Simulation summary

According to rev-vdW-DF2, solid Ga(C8H14NO)(NMe2)2 (C8H14NO has SMILES CC([O-])=CC(C)=NC(C)C) (molecular crystal, space group P21/c, Z = 4 in the primitive cell) (remark: this method missed its lab check on differences between like compounds; this functional's sublimation energies depend on the pseudopotentials) has a ΔH_subl at T = 298 K of 116.9 kJ mol⁻¹.

At the ωB97M-V/SMD//B3LYP-D4 level, the aqueous cleavage of the Zn-O bond of Zn(OH)(H2O)2-OIn(OH)2(H2O) (a cluster model of an oxide of In, Ga, Zn or Sn, such as IGZO or ITO) by water (hydrolysis in pure water, 3 additional explicit water molecules) (remark: this method missed its lab check; the metal has fewer neighbors than in many solids, so may react far more easily than its film; the metal may hold too few waters; ωB97M-V's barriers on metals are below measured ones; forms with a further bridge, which can be much lower, were left out) shows a largest free energy barrier at 25 °C measured from the reactants or any preceding minimum of 37.7 kJ mol⁻¹ and a log₁₀(k_TST/s⁻¹) per bond (pure H₂O, 25 °C) of 6.2.

According to HISS, the Cu–C complex (Cu_i–C_O) in alpha-quartz silica (P3221, No. 154) (total magnetic moment 2 μB for q = +1 and 1 μB for q = 0) (remark: the spin is unsure; such values missed their lab check) has a vertical photoluminescence energy for electron capture at charge +1 of 3.73 eV, a vertical photoionisation energy for electron release from charge state 0 of 6.28 eV, a classical (Franck-Condon) emission energy for radiative hole capture at charge 0 of 2.69 eV and a Franck-Condon photoionization energy for hole release from charge +1 of 5.24 eV.

According to HSE06 hybrid DFT, a Rh interstitial in beta-silicon nitride (charge -2, spin 1/2, about C3h symmetry, nucleus: N with 3 Si at 1.73 to 1.74 Å, 5.43 Å from the atom with the most spin, mean of 6 alike) (remark: this charge is never the stable one) has a ¹⁴N isotropic hyperfine coupling constant of 1.57 MHz, a nitrogen-14 anisotropic hyperfine parameter (A∥ − a)/2 of 0.08 MHz, a ¹⁴N nuclear quadrupole coupling constant of -2.45 MHz, an EFG asymmetry parameter η of 0.08 and a local spin population from Voronoi analysis of 0.002 electrons.

According to RPBE on rescaled rev-vdW-DF2 geometries, a single H_Ru defect on a site 3.9 Å under the stepped (10-15) surface of Ru (H against the vacancy wall, formation of the vacancy counted) (remark: the same calculation in rev-vdW-DF2 missed its lab check on pure metals) has a defect formation energy of substitutional H at Ru site, referenced to gaseous ½ H2 and elemental solid Ru of 2.46 eV.

At the RPBE ΔSCF on r²SCAN+rVV10 geometries level, a C atom (bonded to 2 H, N and C) of intact adsorbed EtNH2 on RuAl(110) (clean surface) (surface concentration Γ = 1.00 nm⁻²) (remark: its lab check passed, but had no case like this) shows an EB(C 1s) (EF = 0, calibrated to one experimental line) of 286.25 eV.

According to HSE06 on r²SCAN geometries, an O atom (neighbours Ga at 1.87 Å (which has 4 O), Ga at 1.87 Å (4 O), Ga at 2.27 Å (5 O); 2.55 Å from the defect) at an O vacancy holding one H (charge 0; as H on metal; the missing O was bonded to 3 Ga; nearest metals Ga at 2.1 Å, Ga at 2.3 Å, Ga at 2.5 Å, Ga at 3.2 Å and In at 3.4 Å) in amorphous In-Ga oxide (In:Ga = 1:5) (remark: a learned potential made the glass; this form is never the stable one in HSE06) has a s-channel spin population in the atom's projector augmented-wave sphere of 0.009 electrons and a p-projected spin density integrated over the atomic PAW sphere of 0.058 electrons.

According to r2SCAN meta-GGA, Pt substituting for W in amorphous W36Si14N50 (site-averaged) (remark: not checked against measurements; a learned potential made the glass; the glass settled further at some sites) has a substitution energy with bulk Pt and bulk W as reference states of 0.17 eV.

According to LAK on r²SCAN geometries, Si_P-doped InAlP2 (P-4m2) at 6.25% site fraction, 1.4×10²¹ Si/cm³ (ordered alloy, periodically repeated neutral dopants, lattice constants fixed at the undoped r2SCAN values, no SOC) (remark: not checked against measurements) has a magnetic moment per dopant atom of 0.87 μ_B, a magnetic moment of the silicon atom of 0.12 μ_B and a moment carried by the atoms neighbouring silicon of 0.12 μ_B.

At the LAK on r²SCAN geometries level, an O atom (bonded to 2 Ga and 1 Zn at 1.84 to 2.02 Å) in amorphous gallium-zinc oxide (1:2 Ga:Zn) (pristine, quenched model 6) (remark: such values missed their lab check; a learned potential made the glass) shows a C_Q(¹⁷O) of 4.03 MHz.

According to TASK, the Si vacancy near the interface of a SiO2 layer on 4H-SiC(1-100) (4H-SiC, 1.0 Å in from interface 1, bonding 3 C + 1 O) (remark: one site in one model; shallow levels aren't counted; the defect moves or rebonds away from this site; includes a wider rearrangement of the stack) has an equilibrium charge state for EF = E_VBM of 4H-SiC of 2 e and a defect charge state with the Fermi level at the conduction band edge of 4H-SiC of -1 e.

At the RPBE ΔSCF on r²SCAN+rVV10 geometries level, a Cl atom (bonded to Al; Cl-Al 2.18 Å) of intact adsorbed Al2Cl6 on clean (111) surface of copper (surface concentration Γ = 1.14 nm⁻²) (remark: not checked against measurements; partly dissociated, with a bond stretched by over 18%; at best metastable, as a reacted form is lower) shows a ΔBE(Cl 2p3/2) vs. Cl bonded to Al in Al2Cl6(g) (adsorbate-free surface work function Φ added) of -3.00 eV.

According to HSE06 hybrid DFT, the Fe–Al complex (Fe_Ga–Al_Ga) in GaN (gallium nitride) (total magnetic moment 5 μB for q = 0 and 4 μB for q = -1) (remark: such values missed their lab check) has a full width at half maximum of the emission band at 0 K for hole capture at charge -1 of 0.47 eV.

According to r²SCAN+rVV10//rev-vdW-DF2, AlCl3 on Al/Co-terminated CoAl(110) in the presence of preadsorbed PF3 (3.3 × 10¹⁴ cm⁻²) (cell cross-section 0.91 nm^2) (remark: the same calculation in rev-vdW-DF2 missed its lab check on clean surfaces; the slab's lower magnetic state isn't used) has an E_ads (negative if bound) of -2.31 eV.

According to HSE06 hybrid DFT, the Ti–Sc complex (Ti_Mg–Sc_Mg) in MgO (magnesium oxide) (charge 0, spin 3/2, about C2v symmetry, nucleus: Sc with 6 O at 2.12 to 2.22 Å, part of the defect, 2.71 Å from the atom with the most spin) (remark: transition-metal guests' couplings missed their lab check; the orbital term is left out, and may be large) has a ⁴⁵Sc HFC principal component Aii (smallest by absolute value) of 6.47 MHz, an intermediate-magnitude principal value of the ⁴⁵Sc hyperfine tensor of -7.49 MHz, an eigenvalue of the hyperfine matrix A(⁴⁵Sc) with the largest absolute value of -16.1 MHz and a core-polarization contribution to the ⁴⁵Sc isotropic hyperfine coupling constant of -25.8 MHz.

At the harmonic transition-state theory on r²SCAN+rVV10//rev-vdW-DF2 level, AlHI(ads) → AlI(ads) + H(ads) on Al-terminated Ni2Al3(10-11) (remark: the same calculation in rev-vdW-DF2 missed its lab check on barriers) shows a log10(kf/s⁻¹) at 200 °C of 9.5, a log10(kf/s⁻¹) at 300 °C of 10.1, a log10(kf/s⁻¹) at 400 °C of 10.6 and a log₁₀(k_−1/s⁻¹), reverse step, per site with θ = 1 for each reacting adsorbate, T = 300 °C of 8.2.

According to LAK on r²SCAN geometries, an O atom (neighbours In at 2.07 Å (which has 5 O), In at 2.14 Å (5 O), In at 2.17 Å (6 O), In at 2.64 Å (6 O); 2.57 Å from the defect) at an O vacancy with one H 2.8 Å away (charge -1; as H on metal; the missing O was bonded to 3 In; the metals nearest to the vacant site are In at 1.5 Å, In at 1.9 Å, In at 2.3 Å, In at 2.8 Å and In at 3.4 Å) in amorphous In-Zn oxide (In:Zn = 5:1) (remark: such values missed their lab check; a learned potential made the glass; metals trap two of the electrons, and in HSE06 such forms are almost never as stable as charge +1) has a C_Q(¹⁷O) of 4.16 MHz and an EFG asymmetry parameter η of 0.86.

According to ωB97M-V/C-PCM//B3LYP-D4, the aqueous cleavage of the Si-O bond of SiF3-OSO2OH (a cluster model of SiO2 in sulfuric acid) by water (helped by H3PO4) (3 extra explicit H2O, [etchant] = 1 M, associative pathway) (remark: this method missed its lab check; a lower path may exist) has a largest free energy barrier at 25 °C measured from the reactants or any preceding minimum of 31.5 kJ mol⁻¹.

According to DFT-LDA, an uncharged 180° domain wall in an SnS-type monolayer of SnGeS2 (Ge and S above, Sn and S below) (started on a row with a lower metal, two walls per 10 cells) (remark: not checked against measurements; the wall may be at a saddle, and functionals differ widely) has a domain wall formation energy (< 0 when stripe domains are lower in energy) of 42.31 meV/Å, a DW width, steepest-gradient estimate between rows of 5.3 angstrom and a ratio of the peak polar displacement between domain walls to that of the monodomain layer of 1.

According to HSE06 hybrid DFT, the N–N complex (N_O–N_O) in HfO2 (hafnium oxide) (Pca21, No. 29) (charge-state-specific ground-state geometry) (remark: the supercell may bias an open shell's anisotropy; not checked against measurements) has a lowest principal value of the elastic dipole tensor for q = +1, EF = E_VBM (positive = expansive) of 1.8 eV, a middle principal elastic dipole moment at charge +1, Fermi level at VBM (sign convention: positive expands the crystal) of 7.9 eV and a largest eigenvalue of the defect force-dipole tensor at charge +1, with the Fermi level at the valence band edge (positive when the defect expands the lattice) of 14.2 eV.

At the HSE06 on r²SCAN geometries level, a Zn atom (neighbours O at 1.99, 2.02 and 2.04 Å; H at 1.71 Å; nearest metal Zn at 2.90 Å; 1.71 Å from the defect) at an O vacancy with one H 3.0 Å away (charge 0; as H on metal; the missing O was bonded to 2 Ga and 2 Zn; the metals nearest to the vacant site are Ga at 1.9 Å, Zn at 2.1 Å, Ga at 2.1 Å, Zn at 3.2 Å and Ga at 3.2 Å) in amorphous Ga-Zn oxide (Ga:Zn = 2:1) (remark: not checked against measurements; a learned potential made the glass; the isotropic part lacks core polarization; this form is never the stable one in HSE06) shows a ⁶⁷Zn isotropic hf coupling of 47.1 MHz, a ⁶⁷Zn hyperfine principal value (smallest in magnitude) of 44.3 MHz, an intermediate-magnitude principal component of the zinc-67 hyperfine interaction of 45.2 MHz and a largest-magnitude ⁶⁷Zn A-tensor principal component of 51.8 MHz.

According to transition-state theory with Eckart tunneling on ωB97M-V//ωB97X-D3(BJ), CrO2Cl2 + SiH2I2 → CrO2ClI + SiH2ClI (gas-phase ligand exchange) (remark: not checked against measurements) has a log₁₀ of the rate coefficient in cm³ molecule⁻¹ s⁻¹ at 100 °C in the high-pressure limit of -30.0, a log₁₀ of the rate coefficient in cm³ molecule⁻¹ s⁻¹ at 200 °C in the high-pressure limit of -26.9, a log₁₀ of the rate coefficient in cm³ molecule⁻¹ s⁻¹ at 300 °C in the high-pressure limit of -24.9 and a log₁₀ of the rate coefficient in cm³ molecule⁻¹ s⁻¹ at 400 °C in the high-pressure limit of -23.4.

According to r²SCAN+rVV10//rev-vdW-DF2, cyclo[C(O)CH2CH2CHCHCH2CH2CH](ads) + O(ads) → cyclo[C(O)CH2CH2CCHCH2CH2CH](ads) + OH(ads) on Pt(111) (remark: the same calculation in rev-vdW-DF2 missed its lab check) has a barrier height from the separately adsorbed reactants of 1.26 eV.

According to r2SCAN meta-GGA, a Ga dangling bond with three N back-bonds plus an added H atom near the interface between SiO2 and GaN(1-100) (z = 0.7 Å into GaN, with z = 0 at interface 2) (remark: one site in one model; a lower structure may be missing; not checked against measurements) has a binding energy (bound if positive) versus interstitial H at a depth of 5.7 Å in GaN, Fermi energy at mid-gap of GaN of 1.04 eV and a dissociation energy to interstitial H 5.7 Å inside the GaN, Fermi level at the bottom of the GaN conduction band of 2.89 eV.

At the r2SCAN meta-GGA level, the Ga–Cu complex (Ga_Zn–Cu_Zn) in ZnO (zinc oxide) (charge 0, atom: O with 1 Ga at 1.88 Å and 3 Zn at 2.01 to 2.03 Å, 1.9 Å from the defect) shows a ground-state partial charge on oxygen from Bader analysis of -1.29 e and a change in O Bader charge relative to the perfect crystal of -0.02 e.

According to LDA on r²SCAN+rVV10 geometries, a shorted capacitor of tetragonal (P4mm) PbTiO3 (001) between Au(001) electrodes (16 cation planes thick, ending in TiO2 below and PbO above, fcc Au strained to fit the film, abrupt single-domain model, polarized toward the top interface) (remark: the same calculation in HSE06 missed its lab check; the electrode is strained by up to 5.7%; a band edge may be pinned at the Fermi level) has an electron Schottky barrier height with polarization pointing away from the interface of 0.94 eV, an electron injection barrier at the electrode to which the polarization points of 0.22 eV, a depth of the valence-band maximum below the electrode Fermi level (P away from the interface) of 0.66 eV and a depth of the valence-band maximum below the electrode Fermi level (P toward the interface) of 1.38 eV.

According to r2SCAN meta-GGA, an O atom (bonded to 1 Ga and 2 Zn; 3.48 Å from the defect) at an O vacancy (charge +2; the missing O was bonded to 2 Ga and 1 Zn; nearest metals Ga at 2.0 Å, Ga at 2.1 Å, Zn at 2.1 Å, Ga at 2.2 Å and Ga at 3.2 Å) in amorphous gallium-zinc oxide (1:1 Ga:Zn) (remark: such values missed their lab check; a learned potential made the glass; includes a lasting rearrangement of the glass) has a C_Q(¹⁷O) of 5.98 MHz and an EFG asymmetry parameter η of 0.05.

At the ωB97M-V/C-PCM//B3LYP-D4 level, the aqueous cleavage of the W-O bond of WO2(OH)-OWO2OH (a cluster model of WO3) by water (3 further explicit waters, in pure water, hydrolysis) (remark: this method missed its lab check; the metal has fewer neighbors than in many solids, so may react far more easily than its film; the metal may hold too few waters; ωB97M-V's barriers on metals are below measured ones; forms with a further bridge, which can be much lower, were left out) shows a largest free energy barrier at 25 °C measured from the reactants or any preceding minimum of 35.7 kJ mol⁻¹ and a log₁₀(k_TST/s⁻¹) per bond (pure H₂O, 25 °C) of 6.5.

According to HSE06 hybrid DFT, the W–Ga complex (W_Hf–Ga_Hf) in HfZrO4 (HZO) (Pc, No. 7) (polar orthorhombic phase, Hf and Zr in alternate (001) planes, charge -2, spin 3/2, about C1 symmetry, nucleus: W with 6 O at 2.05 to 2.20 Å, part of the defect and with the most spin) (remark: transition-metal guests' couplings missed their lab check; the orbital term is left out, and may be large; the isotropic part lacks core polarization; in a test radical the isotropic part was over 25% off the all-electron value) has an axial part b of the tungsten-183 hyperfine interaction (A∥ = a_iso + 2b) of -2.91 MHz.

According to r²SCAN-D4//ωB97X-D3(BJ), the gas-phase proton-transfer reaction Ta(CH3)3Cl2 + HCOOH → Ta(HCOO)(CH3)2Cl2 + CH4 (remark: the same calculation in ωB97M-V missed its lab check on transition metals' reaction enthalpies) has a ΔrH(298 K) of -149.8 kJ mol⁻¹.

At the LAK with a full core hole on r²SCAN geometries level, an O atom (neighbours Zn at 1.97 Å (which has 4 O), Zn at 1.99 Å (4 O), In at 2.11 Å (5 O), In at 2.23 Å (6 O)) in amorphous indium-zinc oxide (1:2 In:Zn) (non-defective cell, melt-quench realization 6, spectrum broadened by 1 eV, photon energies calibrated using the experimental ZnO peak) (remark: such values missed their lab check; a learned potential made the glass) shows a leading-edge position of the O K-edge XAS at σ_abs = 0.25 Mb of 531.80 eV, an O K-edge XAS intensity-weighted average energy (IWAE, 528–548 eV) of 538.42 eV, a location of the 1st of 4 maxima in the O K-edge absorption cross-section of 533.4 eV, an energy of the 2nd of 4 maxima in the oxygen K-edge X-ray absorption spectrum of 535.0 eV, an O K-edge XAS peak energy E_peak (3rd of 4) of 537.7 eV and an oxygen K-edge absorption peak energy (4th of 4 peaks) of 545.0 eV.

According to LAK on r²SCAN geometries, 4H-SiC (P63mc) with Ti on 2.78% of the Si sites (1.3×10²¹ cm⁻³) (periodic array of neutral dopants, site beside 4 C (quasi-cubic), at the undoped r2SCAN lattice, site symmetry 3m, no spin-orbit coupling) (remark: not checked against measurements; another form is close in energy, and other methods may prefer it) has a valence-band shift ΔEv relative to the undoped crystal, aligned at the host cores of -0.079 eV, a VBM spectral weight of 95 %, a fraction of the valence band edge state on titanium of 1.3 %, a CBM shift upon doping, with host-core alignment of -0.068 eV, a Bloch character retained by the conduction band edge of 81 % and a percentage contribution of titanium to the conduction band minimum (CBM) of 42 %.